compound, symmetry, case, theory, remark, isotropic hyperfine parameter a for ²⁷Al [MHz], b(²⁷Al) = (A∥ − A_iso)/2 [MHz]
AlN, -, "defect pair of oxygen at the nitrogen position and lithium at the aluminum position, charge +1, spin 1, about Cs symmetry, nucleus: Al with 4 N at 1.87 to 1.89 Å, 1.89 Å from the atom with the most spin, mean of 2 alike, the lower in isotropic coupling's size of 2 such", DD-PBE0 on HSE06 geometries, the isotropic part lacks core polarization, -12.8, 0.67
θ-Al2O3, C2/m, "Hf on Al's site next to a vacancy of Al, charge -1, spin 1/2, on the Al site with 4 O at a mean 1.77 Å and the Al site with 6 O at a mean 1.93 Å, about Cs symmetry, nucleus: Al with 6 O at 1.84 to 2.05 Å, 1.89 Å from the atom with the most spin, mean of 2 alike", r2SCAN on HSE06 geometries, the isotropic part lacks core polarization, -24.8, 1.02